Q: What does one-shot HSE06 on r2SCAN+rVV10 orbitals and geometries give for a free-standing (100) film of 6 cation layers cut from antipolar orthorhombic (Pbca) ZrO2 (indexed on a 10.1 × 5.3 × 5.1 Å cell, with 2 NH3 taken up on each face per 27 Å² cell) (remark: this method missed its lab check; sensitive to the arrangement of H; the k-mesh can miss a band edge)?
A: The ionisation energy (from the bulk band edge, mean of both faces) is 5.41 eV.

Q: What does PBEsol on rescaled r2SCAN geometries give for an isolated 0.75 nm thick (001) slab of titanium monosilicide in Pnma (12 atomic layers, both faces Si/Ti-terminated and cut 1.13 Å above the next Si/Ti layer, 300 K, current along [010]) (remark: not checked against measurements)?
A: The ballistic conductance per width (Fermi level shifted by -0.2 eV) is 5.53 G₀/nm, the ballistic conductance per width (Fermi level shifted by -0.1 eV) is 4.75 G₀/nm, the ballistic conductance per width (Fermi level shifted by +0.1 eV) is 3.04 G₀/nm and the ballistic conductance per width (Fermi level shifted by +0.2 eV) is 3.17 G₀/nm.

Q: What does r2SCAN ΔSCF give for an In atom (neighbours O at 2.13, 2.15, 2.17 and 2.24 Å; H at 1.77 Å; nearest metal In at 3.08 Å; 1.77 Å from the defect) at interstitial H (charge -1; as H on metal; nearest metals In at 1.8 Å, In at 2.5 Å, In at 2.9 Å, Zn at 3.3 Å and Zn at 3.5 Å) in amorphous In-Ga-Zn-O (In:Ga:Zn = 4:1:1) (remark: not checked against measurements; a learned potential made the glass; usually not the lowest form at this charge; includes a lasting rearrangement of the glass; without the cell's charged background, about 0.2 eV higher per unit of positive charge)?
A: The core-level In 3d binding-energy shift (relative to its element's mean in the defect-free film) is -0.20 eV.

Q: What does r2SCAN+rVV10 give for a Si dangling bond (backed by three C) near the interface of SiO2 on the polar faces of 4H-SiC (0.8 Å into the 4H-SiC from interface 1, the Si face, (0001), of 4H-SiC against SiO2, total charge 0, reaction: Si• + NH3 → Si-NH2 + H) (remark: one path at one site in one model; an end point may not be fully relaxed; more than one step, with one saddle converged; not checked against measurements)?
A: The energy of the transition state relative to the neutral dangling bond alone and NH3 in the gas is 2.05 eV.

Q: What does transition-state theory on r2SCAN+rVV10 give for the reaction O-[C6H11]* + MoO2Cl2 → O-MoOCl2(O[C6H11])* at a full inhibitor layer of 3-hexyne (bound by hexyne + H* → C6H11*; 2.7 per nm²) on amorphous MoO3 with 4.1 OH per nm² (a model of molybdenum's native oxide) (1.46 nm² cell, gas at 10 Pa) (remark: not checked against measurements; one patch of a glass that a learned potential made; with estimated vibrations)?
A: The log10 of the prefactor of the reaction from the adsorbed state in s⁻¹ (400 °C) is 13.2 and the log10 of the rate constant of the reaction from the adsorbed state in s⁻¹ (400 °C) is 4.6.

Task: estimate the r2SCAN meta-GGA result for c-Si (Fd-3m) at a substitutional Sn doping level of 7.7×10²⁰ cm⁻³ (atomic fraction 1.56%) (periodic array of neutral dopants, at the undoped r2SCAN lattice, no spin-orbit coupling) (remark: not checked against measurements).
Answer: number of free carriers per dopant in the host's bands 0.00

Q: What does r2SCAN meta-GGA give for the H-P pair (interstitial H and P on Cu's site) in Cu in Fm-3m (108-site supercell)?
A: The H-P distance (in the most stable configuration found) is 3.16 Å.

Task: estimate the r2SCAN with semicore states result for the 24 Ga atoms in amorphous InGaZnO4 (cooled at 270 K/ps) (defect-free, quenched sample 6) (remark: such values missed their lab check; a learned potential made the glass).
Answer: mean size of the quadrupole coupling C_Q of ⁷¹Ga (over all) 17.9 MHz, mean size of the quadrupole coupling C_Q of ⁷¹Ga (over the 18 bonded to 4 O) 18.9 MHz and mean size of the quadrupole coupling C_Q of ⁷¹Ga (over the 5 bonded to 5 O) 16.8 MHz

Task: estimate the HISS result for Cl on O's site in amorphous In-Ga-Zn oxide (In:Ga:Zn = 1:3:2) (at an O site originally bonded to Ga at 1.89 Å, Zn at 1.99 Å, Zn at 1.99 Å, Zn at 2.00 Å) (remark: a learned potential made the glass; not checked against measurements; one site in one model; includes a lasting rearrangement of the glass).
Answer: reaction energy of filling the O vacancy (negative if favourable) (from ½Cl2, charge 0 when empty and +1 when filled, Fermi level at the conduction band minimum) -1.64 eV and reaction energy of filling the O vacancy (negative if favourable) (from ½Cl2, charge +2 when empty and +1 when filled, Fermi level at the conduction band minimum) -2.09 eV

Q: What does HSE06 ΔSCF on r2SCAN+rVV10 geometries give for a C atom (in C6H15O3Si; bonded to 3 H and C; one of 3 alike) of the adsorbed product of the step O-H* + Si(OEt)4 → O-Si(OEt)3* + EtOH on hydroxylated α-Al2O3 (0001) facet with bridge-bonded OH at a surface concentration of 15.3/nm² (coverage 0.73 per nm²) (remark: not checked against measurements; the product may have lower forms)?
A: The core-level C 1s binding-energy shift (relative to C bonded to 3 H and C in gaseous Si(OEt)4) is -0.55 eV.

Q: What does ωB97M-V/SMD//B3LYP-D4 with 12 explicit outer waters give for the aqueous equilibrium [In(H2O)6]³⁺ + CN⁻ ⇌ [In(CN)(H2O)6]²⁺ (ligand, in any protonation state: cyanide) (remark: this method missed its lab check; the method's mean absolute error on like measurements is 1.8 log units)?
A: The log10 of the binding constant at 25 °C is 5.5 and the standard Gibbs energy of reaction at 25 °C is -31.4 kJ/mol.

Task: estimate the r2SCAN+rVV10 result for antipolar o-ZrO2 (Pbca) containing 6.25% Al and 6.25% Ga on a cation basis plus compensating V_O on 3.12% of the O sublattice (stress-free, one quasi-random Zr28Al2Ga2O62 cell) (remark: not checked against measurements).
Answer: shortest edge of the pseudocubic cell 5.032 Å, middle edge of the pseudocubic cell 5.060 Å and longest edge of the pseudocubic cell 5.189 Å

Task: estimate the r2SCAN meta-GGA result for an O atom (bonded to 2 Ga and 1 Zn at 1.84 to 1.94 Å) in a-GaZnO (Ga:Zn = 5:1) (defect-free, quenched sample 2) (remark: such values missed their lab check; a learned potential made the glass).
Answer: quadrupole coupling C_Q of ¹⁷O 4.12 MHz and field-gradient asymmetry η 0.25

Q: What does HSE06 hybrid DFT give for a N vacancy defect paired with the H interstitial (v_N–H_i) in wurtzite aluminum nitride in P63mc (charge -1, spin 1/2, about C1 symmetry, nucleus: Al with 1 H at 1.65 Å and 3 N at 1.94 to 1.96 Å, 3.08 Å from the atom with the most spin, mean of 2 alike) (remark: the isotropic part lacks core polarization)?
A: The principal ²⁷Al hyperfine value (smallest in size) is 86.5 MHz, the principal ²⁷Al hyperfine value (middle in size) is 88.5 MHz and the principal ²⁷Al hyperfine value (largest in size) is 116 MHz.

Task: estimate the ωB97M-V/SMD//B3LYP-D4 result for the aqueous cleavage of the Si-O bond of Si(CH2NH2)(OH)2-OSiH3 (a cluster model of a low-k film or a silane's monolayer) by HF (3 further explicit waters, etchant at 1 mol/L, associative path) (remark: this method missed its lab check).
Answer: Gibbs energy of the reactant complex relative to the separated reactants (25 °C) -52.0 kJ/mol, Gibbs energy of the first transition state relative to the separated reactants (Si-F forms, 25 °C) -28.0 kJ/mol, Gibbs energy of the intermediate relative to the separated reactants (adduct, 25 °C) -44.6 kJ/mol, Gibbs energy of the second transition state relative to the separated reactants (Si-O breaks, 25 °C) -4.6 kJ/mol and Gibbs energy of the product complex relative to the separated reactants (25 °C) -27.9 kJ/mol

Task: estimate the PBE0-D3(BJ)//ωB97X-D3(BJ) result for dissociative electron ionisation of an isolated IrOCl2 molecule into IrCl2⁺, atomic oxygen and 2 outgoing electrons (remark: not checked against measurements).
Answer: thermochemical threshold energy at 0 K 14.00 eV

Q: What does HSE06 ΔSCF on r2SCAN geometries give for an O atom (neighbours Ga at 1.85 Å (which has 4 O), Zn at 1.99 Å (4 O), In at 2.07 Å (4 O); 2.1 Å from the defect) at an O vacancy (charge +2; the missing O was bonded to 2 In and 1 Zn; nearest metals In at 2.5 Å, In at 2.5 Å, Zn at 2.6 Å, Ga at 2.7 Å and Ga at 3.4 Å) in amorphous In-Ga-Zn oxide (In:Ga:Zn = 2:1:1) (remark: not checked against measurements; a learned potential made the glass; without the cell's charged background, about 0.2 eV higher per unit of positive charge)?
A: The core-level O 1s binding-energy shift (relative to its element's mean in the defect-free film) is 0.70 eV.

Task: estimate the DFT (PBEsol) result for wurtzite ZnO containing 33.3 at.% magnesium relative to total cations ((0001) film at +1% biaxial strain, one quasi-random Zn32Mg16O48 cell) (remark: not checked against measurements).
Answer: lattice constant a 3.277 Å and lattice constant c 5.121 Å

Q: What does optB88-vdW//rev-vdW-DF2 give for surface-bound NH on the (0001) facet of cobalt (0.85 nm² cell) (remark: not checked against measurements; lies above a mixture of thinner and denser layers in rev-vdW-DF2)?
A: The mean formation energy per adsorbate (10.6 per nm², against NH3(g) and H2(g)) is -0.08 eV.

Q: What does CCSD(T)//ωB97X-D3(BJ) give for the gas-phase dissociation SiMe2Cl2 → SiMeCl2 + CH3 (remark: not checked against measurements)?
A: The bond dissociation energy at 0 K is 3.99 eV.

Q: What does r2SCAN meta-GGA give for Ru on Mo's site in Mo2C in Pbcn?
A: The Bader charge of Ru is 0.05 e, the magnetic moment of Ru is 0.0 μB, the relaxation volume is -1.5 Å³ and the shortest Ru-C distance is 2.07 Å.

Q: What does rev-vdW-DF2 give for NH3_ads on ruthenium (0001) (remark: this method missed its lab check)?
A: The adsorption energy (negative if bound) is -1.19 eV.

Task: estimate the HSE06 on r2SCAN geometries result for an In atom (neighbours O at 2.09, 2.12, 2.19, 2.19 and 2.20 Å; nearest metal Zn at 3.04 Å; 2.13 Å from the defect) at an O vacancy (charge +1; the missing O was bonded to 2 In and 2 Zn; nearest metals Zn at 1.9 Å, In at 2.0 Å, In at 2.1 Å, Zn at 2.3 Å and Zn at 3.1 Å) in a-InZnO (In:Zn = 1:1) (remark: not checked against measurements; a learned potential made the glass; it may ionize in a larger cell; this method's Ga and In couplings were 30 to 70% too small in two measured radicals; the isotropic part lacks core polarization; this form is never the stable one in HSE06).
Answer: isotropic ¹¹⁵In hyperfine coupling 457 MHz, principal ¹¹⁵In hyperfine value (smallest in size) 428 MHz, principal ¹¹⁵In hyperfine value (middle in size) 431 MHz and principal ¹¹⁵In hyperfine value (largest in size) 513 MHz

Q: What does r2SCAN + defect scattering theory give for hafnium displaced off-center from the copper lattice site in copper dialuminide in I4/mcm (remark: not checked against measurements; a host atom left its site as it relaxed; may depend on the cell's size)?
A: The residual resistivity in the dilute limit (averaged over directions) is 15.2 μΩ cm per at.%, the residual resistivity in the dilute limit (along a) is 15.6 μΩ cm per at.% and the residual resistivity in the dilute limit (along c) is 14.4 μΩ cm per at.%.